Computed values

monoclinic HfO2 (P21/c), Ba on Hf's site next to a vacancy of O, charge -3, spin 1/2, on the O site with 3 Hf at a mean 2.08 Å, about C1 symmetry, nucleus: Hf with 7 O at 2.05 to 2.24 Å, 3.49 Å from the atom with the most spin; r2SCAN on HSE06 geometries (remark: hardly checked against measurements for such a metal; the orbital term is left out, and may be large; the isotropic part lacks core polarization); Hf-177 isotropic HFCC: 11.5 MHz; ¹⁷⁷Hf anisotropic hyperfine parameter b (A∥ = a + 2b): 0.47 MHz
ordered Hf0.5Zr0.5O2 (Pc, #7), N_O-Y_Zr associate, polar orthorhombic phase, Hf and Zr in alternate (001) planes, charge +1, spin 1/2, on the O site with 2 Hf and 1 Zr at a mean 2.11 Å, about C1 symmetry, nucleus: Hf with 6 O at 2.01 to 2.20 Å and 1 N at 2.16 Å, 2.16 Å from the atom with the most spin; r2SCAN on HSE06 geometries (remark: the isotropic part lacks core polarization); Hf-177 isotropic HFCC: -12.8 MHz; ¹⁷⁷Hf anisotropic hyperfine parameter b (A∥ = a + 2b): 0.50 MHz